Computed values

At the HSE06+SOC level, electrons in Ag4SiO4 (space group P42/n) shows a Seebeck coefficient S at T = 900 K and doping concentration 1e+18 cm⁻³ of -607 μV/K, a Seebeck coefficient S at T = 900 K and doping concentration 1e+19 cm⁻³ of -409 μV/K, a Seebeck coefficient S at T = 900 K and doping concentration 1e+20 cm⁻³ of -218 μV/K and a Seebeck coefficient S at T = 900 K and doping concentration 1e+21 cm⁻³ of -70 μV/K.

According to r²SCAN+SOC, holes in Lu2O2S (space group P-3m1) has a Seebeck coefficient S at T = 900 K and doping concentration 1e+18 cm⁻³ of 728 μV/K, a Seebeck coefficient S at T = 900 K and doping concentration 1e+19 cm⁻³ of 530 μV/K, a Seebeck coefficient S at T = 900 K and doping concentration 1e+20 cm⁻³ of 333 μV/K and a Seebeck coefficient S at T = 900 K and doping concentration 1e+21 cm⁻³ of 143 μV/K.

At the r²SCAN+SOC level, free carriers (electrons) in ordered Mg0.5Cd0.25Zn0.25O (space group I-42m) shows a Seebeck coefficient S at T = 900 K and doping concentration 1e+18 cm⁻³ of -476 μV/K, a Seebeck coefficient S at T = 900 K and doping concentration 1e+19 cm⁻³ of -281 μV/K and a Seebeck coefficient S at T = 900 K and doping concentration 1e+20 cm⁻³ of -114 μV/K.

According to r²SCAN+SOC, holes in Hg(NO3)(OH) (space group P21/c) (remark: The holes are so heavy that they may hop rather than move in bands, which the calculation assumes) has a Seebeck coefficient S at T = 900 K and doping concentration 1e+18 cm⁻³ of 865 μV/K, a Seebeck coefficient S at T = 900 K and doping concentration 1e+19 cm⁻³ of 667 μV/K, a Seebeck coefficient S at T = 900 K and doping concentration 1e+20 cm⁻³ of 468 μV/K and a Seebeck coefficient S at T = 900 K and doping concentration 1e+21 cm⁻³ of 270 μV/K.

According to r²SCAN+SOC, p-type carriers in C1 Er2 N2 O2 (space group P-3m1) has a Seebeck coefficient S at T = 900 K and doping concentration 1e+18 cm⁻³ of 836 μV/K, a Seebeck coefficient S at T = 900 K and doping concentration 1e+19 cm⁻³ of 637 μV/K, a Seebeck coefficient S at T = 900 K and doping concentration 1e+20 cm⁻³ of 439 μV/K and a Seebeck coefficient S at T = 900 K and doping concentration 1e+21 cm⁻³ of 242 μV/K.

According to HSE06+SOC, free carriers (electrons) in As1 Be1 P1 Si1 (space group I212121) has a Seebeck coefficient S at T = 900 K and doping concentration 1e+18 cm⁻³ of -559 μV/K, a Seebeck coefficient S at T = 900 K and doping concentration 1e+19 cm⁻³ of -365 μV/K, a Seebeck coefficient S at T = 900 K and doping concentration 1e+20 cm⁻³ of -197 μV/K and a Seebeck coefficient S at T = 900 K and doping concentration 1e+21 cm⁻³ of -95 μV/K.

At the HSE06+SOC level, p-type carriers in Ga1 Mg2 N4 P1 (space group Pmn21) shows a Seebeck coefficient S at T = 900 K and doping concentration 1e+18 cm⁻³ of 768 μV/K, a Seebeck coefficient S at T = 900 K and doping concentration 1e+19 cm⁻³ of 570 μV/K, a Seebeck coefficient S at T = 900 K and doping concentration 1e+20 cm⁻³ of 371 μV/K and a Seebeck coefficient S at T = 900 K and doping concentration 1e+21 cm⁻³ of 175 μV/K.

According to r²SCAN+SOC, free carriers (electrons) in Ba1 Ca1 Pb1 (space group Pnma) (remark: The undoped crystal's own electrons and holes change the coefficient by 10 μV/K or more up to 10¹⁹ per cm³ at 600 K and up to 10²⁰ at 900 K, and the second set's often at heavier doping and lower temperature too. Those values hang on the gap, and on giving electrons and holes the same relaxation time. r2SCAN usually makes a gap too narrow. HSE06 gives these bands a gap of 0.38 eV) has a Seebeck coefficient S at T = 900 K and doping concentration 1e+18 cm⁻³ of -104 μV/K, a Seebeck coefficient S at T = 900 K and doping concentration 1e+19 cm⁻³ of -147 μV/K, a Seebeck coefficient S at T = 900 K and doping concentration 1e+20 cm⁻³ of -189 μV/K and a Seebeck coefficient S at T = 900 K and doping concentration 1e+21 cm⁻³ of -100 μV/K.

At the r²SCAN+SOC level, p-type carriers in C3H12NNaO8P2 (space group P-1) (remark: The holes are so heavy that they may hop rather than move in bands, which the calculation assumes) shows a Seebeck coefficient S at T = 900 K and doping concentration 1e+18 cm⁻³ of 736 μV/K, a Seebeck coefficient S at T = 900 K and doping concentration 1e+19 cm⁻³ of 537 μV/K, a Seebeck coefficient S at T = 900 K and doping concentration 1e+20 cm⁻³ of 338 μV/K and a Seebeck coefficient S at T = 900 K and doping concentration 1e+21 cm⁻³ of 126 μV/K.

At the r²SCAN+SOC level, p-type carriers in Ga1 Mg1 Sm1 (space group P-62m) (remark: The undoped crystal's own electrons and holes change the coefficient by 10 μV/K or more up to 10²⁰ per cm³ at 300 K, up to 10²¹ at 600 K and up to 10²¹ at 900 K, and the second set's often at heavier doping and lower temperature too. Those values, of which some even have their sign reversed, hang on the overlap, and on giving electrons and holes the same relaxation time. r2SCAN can close a real gap. In the DFT code and without spin-orbit coupling, HSE06 gives these bands no gap) shows a Seebeck coefficient S at T = 900 K and doping concentration 1e+18 cm⁻³ of -35 μV/K, a Seebeck coefficient S at T = 900 K and doping concentration 1e+19 cm⁻³ of -34 μV/K, a Seebeck coefficient S at T = 900 K and doping concentration 1e+20 cm⁻³ of -27 μV/K and a Seebeck coefficient S at T = 900 K and doping concentration 1e+21 cm⁻³ of 43 μV/K.

According to r²SCAN+SOC, p-type carriers in chalcopyrite zinc silicon diarsenide has a Seebeck coefficient S at T = 900 K and doping concentration 1e+18 cm⁻³ of 640 μV/K, a Seebeck coefficient S at T = 900 K and doping concentration 1e+19 cm⁻³ of 444 μV/K, a Seebeck coefficient S at T = 900 K and doping concentration 1e+20 cm⁻³ of 260 μV/K and a Seebeck coefficient S at T = 900 K and doping concentration 1e+21 cm⁻³ of 117 μV/K.

According to r²SCAN+SOC, p-type carriers in ZrAl3-type Pd3Tl (remark: The undoped crystal's own electrons and holes change the coefficient by 10 μV/K or more up to 10²¹ per cm³ at 300 K, up to 10²¹ at 600 K and up to 10²¹ at 900 K, and the second set's often at heavier doping and lower temperature too. Those values, of which some even have their sign reversed, hang on the overlap, and on giving electrons and holes the same relaxation time) has a Seebeck coefficient S at T = 900 K and doping concentration 1e+18 cm⁻³ of -12 μV/K, a Seebeck coefficient S at T = 900 K and doping concentration 1e+19 cm⁻³ of -12 μV/K, a Seebeck coefficient S at T = 900 K and doping concentration 1e+20 cm⁻³ of -11 μV/K and a Seebeck coefficient S at T = 900 K and doping concentration 1e+21 cm⁻³ of -3 μV/K.

According to r²SCAN+SOC, free carriers (electrons) in Sc1 Se3 Sn1 (space group Cmc21) (remark: The undoped crystal's own electrons and holes change the coefficient by 10 μV/K or more up to 10²⁰ per cm³ at 300 K, up to 10²¹ at 600 K and up to 10²¹ at 900 K, and the second set's often at heavier doping and lower temperature too. Those values, of which some even have their sign reversed, hang on the overlap, and on giving electrons and holes the same relaxation time. r2SCAN can close a real gap. HSE06 gives these bands no gap) has a Seebeck coefficient S at T = 900 K and doping concentration 1e+18 cm⁻³ of 1 μV/K, a Seebeck coefficient S at T = 900 K and doping concentration 1e+19 cm⁻³ of 1 μV/K, a Seebeck coefficient S at T = 900 K and doping concentration 1e+20 cm⁻³ of 1 μV/K and a Seebeck coefficient S at T = 900 K and doping concentration 1e+21 cm⁻³ of 4 μV/K.

At the r²SCAN+SOC level, holes in TiPdGe (space group Pnma) (remark: The undoped crystal's own electrons and holes change the coefficient by 10 μV/K or more up to 10²⁰ per cm³ at 300 K, up to 10²¹ at 600 K and up to 10²¹ at 900 K, and the second set's often at heavier doping and lower temperature too. Those values hang on the overlap, and on giving electrons and holes the same relaxation time. HSE06 gives these bands no gap) shows a Seebeck coefficient S at T = 900 K and doping concentration 1e+18 cm⁻³ of 16 μV/K, a Seebeck coefficient S at T = 900 K and doping concentration 1e+19 cm⁻³ of 16 μV/K, a Seebeck coefficient S at T = 900 K and doping concentration 1e+20 cm⁻³ of 22 μV/K and a Seebeck coefficient S at T = 900 K and doping concentration 1e+21 cm⁻³ of 66 μV/K.

At the r²SCAN+SOC level, p-type carriers in Ba1 O3 Zn2 (space group Immm) shows a Seebeck coefficient S at T = 900 K and doping concentration 1e+18 cm⁻³ of 747 μV/K, a Seebeck coefficient S at T = 900 K and doping concentration 1e+19 cm⁻³ of 549 μV/K, a Seebeck coefficient S at T = 900 K and doping concentration 1e+20 cm⁻³ of 351 μV/K and a Seebeck coefficient S at T = 900 K and doping concentration 1e+21 cm⁻³ of 163 μV/K.

At the r²SCAN+SOC level, p-type carriers in Al1 Sc1 Se5 Sr2 (space group Cmc21) shows a Seebeck coefficient S at T = 900 K and doping concentration 1e+18 cm⁻³ of 675 μV/K, a Seebeck coefficient S at T = 900 K and doping concentration 1e+19 cm⁻³ of 477 μV/K, a Seebeck coefficient S at T = 900 K and doping concentration 1e+20 cm⁻³ of 284 μV/K and a Seebeck coefficient S at T = 900 K and doping concentration 1e+21 cm⁻³ of 121 μV/K.